r2SCAN gives CaPt4Zn4 in P42/nmc a calculated band gap of 0.00 eV.